Q: What does DFT (PBEsol) give for Nb3GaN (space group Cmcm)?
A: The DOS within ~0.4 eV of E_F is 0.481 states/eV per atom, the G_H is 102.3 GPa, the polycrystalline Young's modulus (Hill) is 266.1 GPa, the highest phonon frequency at q = 0 for the cell used in the calculation is 594.9 cm-1, the Poisson's ratio ν_H in the Hill approximation is 0.300 and the polycrystalline P-wave velocity is 6.510 km s⁻¹.

Task: estimate the DFT (PBEsol) result for a neutral Hf-on-Zn antisite in HfWZn4 (space group F-43m) (24-atom cell).
Answer: DOS within ~0.4 eV of E_F 0.573 states/eV per atom

Q: What does MVS give for the point defect Ru_Ta (3-fold site) in hexagonal perovskite Ba₅Ta₄O₁₅ (1 out of 4)?
A: The total spin magnetic moment of the cell is 3.018 μB and the maximum spin magnetic moment on a single atom is 1.933 μB.

Task: estimate the r2SCAN+SOC result for SrLaAgIn (space group No. 216).
Answer: DOS within ~0.2 eV of E_F 0.711 states/eV per atom and ⟨v_F⟩ 4.116 10⁵ m/s

Task: estimate the HSEsol result for FrCuCl3 (space group C2/c).
Answer: theoretical widest gap in the density of states around E_F 2.655 eV, theoretical electronic gap between occupied and empty levels 2.616 eV and maximum spin magnetic moment on a single atom 0.630 μB

Task: estimate the SevenNet-l3i5 (machine-learned potential) result for In₂Ga₂As₃Sb (space group No. 8).
Answer: softest optical mode frequency at q = 0 (negative if unstable) 38.02 cm-1

Task: estimate the r2SCAN+rVV10 result for the point defect As_Sn (9-fold site) in Ca₂NiSn₂ (space group No. 12) (1 out of 12).
Answer: substitution energy -1.04 eV

Q: What does TASK give for a (001) thin film of BaNiGe (~8 Å thick, indexed on the ordered crystal's axes, outermost Ge replaced by Sn)?
A: The theoretical E_g is 0.00 eV.

Q: What does DFT (PBEsol) give for SrW₆S₈ (space group No. 148)?
A: The cell volume per atom is 18.4 Å³/atom.

Q: What does HSE06 hybrid DFT give for the (010) facet of Au₄InSn₂ (space group No. 55) (t_film = 5.2 Å)?
A: The theoretical E_g is 0.00 eV.

Q: What does DFT (PBEsol) give for the (100) facet of D022 NbAl₃ (t_film = 9.6 Å)?
A: The DOS within ~0.2 eV of E_F is 0.466 states/eV per atom.

Q: What does MACE-MPA-0 (machine-learned potential) give for the point defect In_Y⁰ (site 3 of 4) in Y₆ScInN₈ (space group No. 10) (32-atom supercell, referenced to the pure elements)?
A: The formation energy is 4.13 eV.

Q: What does HSE06 hybrid DFT give for the (10-10) surface of CrIr2Pd (space group R-3m) (7.7 Å film)?
A: The vacuum work function is 4.83 eV.

Q: What does DFT (PBEsol) give for BaCaPt₂Ga₂ (space group No. 164)?
A: The bulk modulus K is 69 GPa.

Task: estimate the HSE06 hybrid DFT result for the point defect Cu_Pt in V₇Pt (space group No. 229) (1 out of 4).
Answer: substitution energy 3.08 eV

Q: What does DFT (PBEsol) give for the point defect Al_V⁰ (site 2 of 2) in V₄InAlC₂ (space group No. 187) (32-atom supercell, referenced to the pure elements)?
A: The formation energy is 1.43 eV.

Task: estimate the HSE06 hybrid DFT result for the (100) facet of Si₃Ge₂Sn (space group No. 119) (8.0 Å film with H-terminated surfaces).
Answer: distance between the slab's top and bottom atomic planes, not counting H 6.196 angstrom and shortest distance between non-H atoms 2.350 angstrom

Q: What does vdW-DF3-opt2 give for the (110) facet of BaSnBi₂ (space group No. 63) (t_film = 9.0 Å)?
A: The DOS within ~0.2 eV of E_F is 0.635 states/eV per atom.

Q: What does r2SCAN meta-GGA give for the (110) facet of NpO₂ (space group No. 225) (t_film = 7.5 Å)?
A: The ionisation energy is 3.01 eV.

Q: What does HSE06 hybrid DFT give for the (100) facet of Cs₂GeCl₅Br (space group No. 107) (t_film = 14.7 Å)?
A: The ionisation energy is 7.55 eV.

Task: estimate the HSE06 hybrid DFT result for CoCl₃ (space group No. 12).
Answer: theoretical E_g 3.33 eV

Task: estimate the r2SCAN meta-GGA result for the (110) facet of CoNi₄ (space group No. 87) (t_film = 11.6 Å).
Answer: surface formation energy 2.68 J m⁻²

Task: estimate the MS-PBEl result for the (010) facet of InSb₂Se (space group No. 2) (t_film = 20.9 Å).
Answer: ionisation energy 4.78 eV

Q: What does r2SCAN meta-GGA give for the (001) facet of InAl₈ (space group No. 139) (t_film = 4.0 Å)?
A: The ⟨d_NN⟩ is 2.793 angstrom, the extent of the slab's atomic coordinates along the surface normal is 3.813 angstrom and the closest atom–atom distance is 2.750 angstrom.

Q: What does HSE06 hybrid DFT give for Sc₅Ni₂Sn (space group No. 69)?
A: The DOS within ~0.4 eV of E_F is 0.812 states/eV per atom.

Task: estimate the WC result for the (110) facet of CrMn₂Si (space group No. 123) (t_film = 7.9 Å) (remark: doubtful).
Answer: vacuum work function 4.68 eV

Task: estimate the PET-OMat-S (machine-learned potential) result for the (100) facet of SrAg₄Ge₂ (space group No. 65) (t_film = 4.4 Å).
Answer: surface formation energy 0.76 J m⁻²

Q: What does DFT (PBEsol) give for the point defect Zr_Si⁰ in Zr₃MnAl₃Si₂ (space group No. 189) (27-atom supercell, referenced to the pure elements)?
A: The formation energy is 4.17 eV.

Q: What does r2SCAN meta-GGA give for Y₃Ru₄Sb (space group No. 12)?
A: The DOS within ~0.4 eV of E_F is 0.533 states/eV per atom.

Task: estimate the r2SCAN meta-GGA result for Ag₅InSn (space group No. 15).
Answer: cell length a 12.27 angstrom, length of lattice vector b 8.009 angstrom and c 5.548 angstrom

Task: estimate the HSE06 hybrid DFT result for Ag substituting for Mg in Mg4Pd3In (space group P4/mmm) (1 in 16).
Answer: DOS within ~0.4 eV of E_F 0.276 states/eV per atom

Q: What does HSE06 hybrid DFT give for the (001) facet of V₇W₂Mo₂ (space group No. 12) (t_film = 11.4 Å)?
A: The theoretical E_g is 0.00 eV.